Calculated properties

| Compound | Space group | Method | Result |
|---|---|---|---|
| PrB3O6 | C2/c | r2SCAN meta-GGA | elastic constant (C11) 192 GPa; elastic constant (C12) 83.8 GPa; elastic constant (C13) 112 GPa; elastic constant (C22) 255 GPa; elastic constant (C23) 116 GPa; elastic constant (C33) 221 GPa |
| ZrHf<sub>5</sub> | P-62m | r2SCAN meta-GGA | elastic constant (C11) 185 GPa; elastic constant (C12) 71.1 GPa; elastic constant (C13) 65.4 GPa; elastic constant (C33) 197 GPa; elastic constant (C44) 56.1 GPa |
| AgPS | Pnma | r2SCAN meta-GGA | elastic constant (C44) 27.5 GPa; elastic constant (C55) 24.5 GPa; elastic constant (C66) 4.9 GPa |
| La<sub>5</sub>CaS<sub>6</sub> | C2/m | r²SCAN+rVV10 | elastic constant (C44) 66.9 GPa; elastic constant (C55) 67.3 GPa; elastic constant (C66) 46.7 GPa; elastic constant (C15) -29.5 GPa; elastic constant (C25) 29.0 GPa; elastic constant (C35) -0.1 GPa |
| PtRh<sub>6</sub>W | C2/m | r2SCAN meta-GGA | elastic constant (C44) 179 GPa; elastic constant (C55) 137 GPa; elastic constant (C66) 190 GPa; elastic constant (C15) -30.1 GPa; elastic constant (C25) -0.5 GPa; elastic constant (C35) 29.3 GPa |
| Mo<sub>7</sub>Ta<sub>3</sub> | C2/m | r2SCAN meta-GGA | elastic constant (C46) 18.7 GPa |
| InTe | Fm-3m | r²SCAN+rVV10 | elastic constant (C11) 77.1 GPa; elastic constant (C12) 35.8 GPa; elastic constant (C44) 12.9 GPa |
| BaTe<sub>2</sub>F<sub>10</sub> | C2/c | r²SCAN+rVV10 | elastic constant (C46) 4.9 GPa |
| ordered Hf<sub>0.2</sub>Zr<sub>0.6</sub>Ti<sub>0.2</sub> | Cmcm | r2SCAN meta-GGA | elastic constant (C11) 156 GPa; elastic constant (C12) 82.1 GPa; elastic constant (C13) 62.2 GPa; elastic constant (C22) 173 GPa; elastic constant (C23) 47.0 GPa; elastic constant (C33) 197 GPa |
| Sr2CuAsN | P21/m | r2SCAN meta-GGA | elastic constant (C46) 0.3 GPa |
| InAuSr | Pnma | r2SCAN meta-GGA | elastic constant (C44) 38.1 GPa; elastic constant (C55) 16.3 GPa; elastic constant (C66) 16.6 GPa |
| In<sub>5</sub>V<sub>2</sub>Ti<sub>4</sub> | P2/m | r2SCAN meta-GGA | elastic constant (C11) 161 GPa; elastic constant (C12) 60.4 GPa; elastic constant (C13) 53.7 GPa; elastic constant (C22) 172 GPa; elastic constant (C23) 51.9 GPa; elastic constant (C33) 185 GPa |
| VAgOF<sub>4</sub> | P2<sub>1</sub>/c | r2SCAN meta-GGA | elastic constant (C44) 12.5 GPa; elastic constant (C55) 8.2 GPa; elastic constant (C66) 15.4 GPa; elastic constant (C15) 5.4 GPa; elastic constant (C25) 3.8 GPa; elastic constant (C35) 3.2 GPa |
| Al<sub>8</sub>Fe<sub>4</sub>Gd | I4/mmm | r2SCAN meta-GGA | elastic constant (C11) 279 GPa; elastic constant (C12) 35.4 GPa; elastic constant (C13) 40.7 GPa; elastic constant (C33) 270 GPa; elastic constant (C44) 72.0 GPa; elastic constant (C66) 76.8 GPa |
| Hf<sub>3</sub>Lu<sub>4</sub>O<sub>12</sub> | P-1 | r2SCAN meta-GGA | elastic constant (C45) -3.5 GPa; elastic constant (C46) 2.1 GPa; elastic constant (C56) 5.7 GPa |
| YMnGaO5 | Pbam | r²SCAN+U | elastic constant (C11) 247 GPa; elastic constant (C12) 122 GPa; elastic constant (C13) 124 GPa; elastic constant (C22) 380 GPa; elastic constant (C23) 112 GPa; elastic constant (C33) 387 GPa |
| K<sub>3</sub>TmP<sub>2</sub>O<sub>8</sub> | P2<sub>1</sub>/m | r2SCAN meta-GGA | elastic constant (C44) 39.1 GPa; elastic constant (C55) 34.6 GPa; elastic constant (C66) 25.4 GPa; elastic constant (C15) 2.3 GPa; elastic constant (C25) 4.3 GPa; elastic constant (C35) 6.2 GPa |
| C<sub>18</sub>H<sub>46</sub>Cl<sub>2</sub>N<sub>2</sub>O<sub>2</sub>Si<sub>2</sub> | P-1 | r²SCAN+rVV10 | elastic constant (C24) 3.3 GPa; elastic constant (C25) -0.6 GPa; elastic constant (C26) -1.7 GPa; elastic constant (C34) 6.5 GPa; elastic constant (C35) -0.8 GPa; elastic constant (C36) -1.6 GPa |
| Pd<sub>2</sub>Te<sub>3</sub> | R-3c | r²SCAN+rVV10 | elastic constant (C11) 128 GPa; elastic constant (C12) 74.8 GPa; elastic constant (C13) 78.9 GPa; elastic constant (C33) 78.5 GPa; elastic constant (C44) 19.4 GPa; elastic constant (C14) 1.2 GPa |
| Na<sub>3</sub>ThP<sub>3</sub>O<sub>11</sub> | P-1 | r2SCAN meta-GGA | elastic constant (C45) 7.0 GPa; elastic constant (C46) 0.6 GPa; elastic constant (C56) 0.6 GPa |
| AlAuNiZr | P-3m1 | r2SCAN meta-GGA | elastic constant (C11) 259 GPa; elastic constant (C12) 111 GPa; elastic constant (C13) 98.3 GPa; elastic constant (C33) 248 GPa; elastic constant (C44) 67.2 GPa; elastic constant (C14) -19.5 GPa |
| C18H18Eu2N2O22 | P-1 | r²SCAN+rVV10 | elastic constant (C24) -11.8 GPa; elastic constant (C25) -0.8 GPa; elastic constant (C26) 0.6 GPa; elastic constant (C34) -13.8 GPa; elastic constant (C35) -20.3 GPa; elastic constant (C36) 2.9 GPa |
| NiCo<sub>5</sub> | Amm2 | r2SCAN meta-GGA | elastic constant (C44) 55.3 GPa; elastic constant (C55) 97.3 GPa; elastic constant (C66) 92.0 GPa |
| Rb4Tc6S13 | C2/c | r2SCAN meta-GGA | elastic constant (C11) 38.1 GPa; elastic constant (C12) 22.9 GPa; elastic constant (C13) 21.2 GPa; elastic constant (C22) 53.0 GPa; elastic constant (C23) 13.8 GPa; elastic constant (C33) 53.7 GPa |
| Ag2Au7Ga2 | Immm | r2SCAN meta-GGA | elastic constant (C11) 125 GPa; elastic constant (C12) 117 GPa; elastic constant (C13) 112 GPa; elastic constant (C22) 179 GPa; elastic constant (C23) 101 GPa; elastic constant (C33) 152 GPa |
| C<sub>2</sub>H<sub>4</sub>K<sub>2</sub>N<sub>8</sub>O<sub>2</sub> | P2<sub>1</sub>/c | r²SCAN+rVV10 | elastic constant (C11) 30.9 GPa; elastic constant (C12) 29.8 GPa; elastic constant (C13) 17.9 GPa; elastic constant (C22) 61.0 GPa; elastic constant (C23) 22.6 GPa; elastic constant (C33) 56.7 GPa |
| MoTaMnO<sub>6</sub> | P4<sub>2</sub>nm | r²SCAN+U | elastic constant (C11) 252 GPa; elastic constant (C12) 157 GPa; elastic constant (C13) 138 GPa; elastic constant (C33) 320 GPa; elastic constant (C44) 81.0 GPa; elastic constant (C66) 177 GPa |
| Cr<sub>10</sub>Ni<sub>3</sub>O<sub>18</sub> | P-3 | r²SCAN+U | elastic constant (C15) -0.3 GPa |
| Dion–Jacobson layered perovskite Nb<sub>3</sub>Ca<sub>2</sub>RbO<sub>10</sub> | - | r2SCAN meta-GGA | elastic constant (C11) 291 GPa; elastic constant (C12) 36.0 GPa; elastic constant (C13) 46.7 GPa; elastic constant (C33) 122 GPa; elastic constant (C44) 6.5 GPa; elastic constant (C66) 65.1 GPa |
| ZnRbBP<sub>2</sub>O<sub>8</sub> | P-1 | r2SCAN meta-GGA | elastic constant (C44) 15.8 GPa; elastic constant (C55) 20.3 GPa; elastic constant (C66) 29.7 GPa; elastic constant (C14) -0.8 GPa; elastic constant (C15) -3.1 GPa; elastic constant (C16) 5.8 GPa |
| Ru<sub>5</sub>Cr | Amm2 | r2SCAN meta-GGA | elastic constant (C11) 576 GPa; elastic constant (C12) 152 GPa; elastic constant (C13) 156 GPa; elastic constant (C22) 527 GPa; elastic constant (C23) 173 GPa; elastic constant (C33) 512 GPa |
| Eu2Mg3H10 | C2/m | r2SCAN meta-GGA | elastic constant (C46) 3.0 GPa |